DFT results

When an As dangling bond (backed by one Al, one Ga and one In) with added F near the interface of Al2O3 on As-terminated In0.5Ga0.5As(001) (0.8 Å inside In0.5Ga0.5As from interface 2, where its bottom As-terminated (001) surface meets Al2O3) is calculated with HSE06 (remark: one site in one model; the site was built around H, so may be tight; a lower structure may be missing; the passivant doesn't stay bonded at the defect; the defect moves or rebonds away from this site; not checked against measurements), the binding energy (positive if bound) relative to interstitial F 8.6 Å into the In0.5Ga0.5As (Fermi level at the CBM of In0.5Ga0.5As) is 1.48 eV.